Calculated properties

Within r2SCAN+rVV10, HCl adsorbed on bare Co(0001) (coverage 1.19 per nm², intact) (remark: at best metastable, as a reacted form is lower in r2SCAN+rVV10) is found to have a shortest bond from adsorbate Cl to surface Co of 2.63 Å and a largest-magnitude change in Cl-H bond length on adsorption (signed) of 0.012 Å.